First-principles data

compound, space group, system, method, remark, room-temperature resistivity [uOhm cm]
trigonal C5Nb4SiW2, "P3m1, #156", -, DFT (r2SCAN), -, 79.5
hexagonal Ga2PtRuTi2, "P-6m2, #187", -, DFT (r2SCAN), -, 32.3
tetragonal MgNiPtZn, "I-4m2, #119", -, DFT-PBEsol, -, 4.7
Ta2Nb3HfC6, P3m1, -, DFT-PBEsol, -, 23.9
orthorhombic CHfN2Zr2, "Imm2, #44", -, DFT-PBEsol, -, 12.2
monoclinic BPd2, "C2/m, #12", cell parameters taken from Ni2B, DFT (r2SCAN), -, 4.1
Nb4W3Mo2, P-3m1, -, DFT-PBEsol, -, 4.6
cubic AgAlLaSr, "F-43m, #216", cell parameters taken from SrLaAgSn, DFT (r2SCAN), -, 54.8
tetragonal Al2Nb2Ru5Ti, "P4/mmm, #123", -, DFT (r2SCAN), -, 17.2
rhombohedral AlBaCu2, "R-3m, #166", -, DFT (r2SCAN), -, 17.4
hexagonal CN4Ta2W3, "P-6m2, #187", -, DFT-PBEsol, -, 118.3
rhombohedral Hf2RhTi3, "R-3m, #166", -, DFT (r2SCAN), doubtful, 104.9
infinite-layer CaCuO2, -, (110) plane strained biaxially by +0.8%, DFT (r2SCAN), -, 6.8
tetragonal Al2HfSi, "I-4m2, #119", -, DFT (r2SCAN), -, 21.4
hexagonal molybdenum phosphide, "P-6m2, #187", -, DFT (r2SCAN), -, 11.1
trigonal HfNTa, "P3m1, #156", cell parameters taken from HfZrN, DFT (r2SCAN), -, 36.0
trigonal Cu2Ga2MgY, "P-3m1, #164", cell parameters taken from MgYIr2Ga2, DFT (r2SCAN), -, 20.4
Zr2NbTaN4, Pmm2, -, DFT-PBEsol, -, 27.6
rhombohedral CuNiSiSr, "R3m, #160", cell parameters taken from SrNiCuGa, DFT-PBEsol, -, 16.4
tetragonal Cu2GaP4Sn, "I-4, #82", -, DFT (r2SCAN), -, 30.5
hexagonal NSc2, "P63mc, #186", -, DFT (r2SCAN), -, 40.4
Ca2Pt3Zn, R-3m, -, DFT (r2SCAN), -, 14.7
hexagonal Pt3W, "P63/mmc, #194", -, DFT-PBEsol, -, 21.1
rhombohedral CuIrSrZn, "R3m, #160", -, DFT (r2SCAN), -, 17.9
hexagonal RhRu3, "P63/mmc, #194", -, DFT-PBEsol, -, 8.4
tetragonal GaPdRuTi, "I-4m2, #119", cell parameters taken from ZrRuPdGa, DFT-PBEsol, -, 26.9
HfMo2Si6, C222, -, DFT-PBEsol, doubtful, 73.3
Hf2SnN, P63/mmc, on the lattice of Ti2SnN, DFT-PBEsol, -, 10.5
BaMgIn2Ge, Imm2, -, DFT-PBEsol, -, 82.8
hexagonal CHfNi, "P-62m, #189", -, DFT-PBEsol, doubtful, 90.9
tetragonal Al3MoTi4, "I4/mmm, #139", -, DFT (r2SCAN), doubtful, 97.9
CaInAuAl, Cmc21, -, DFT-PBEsol, -, 15.7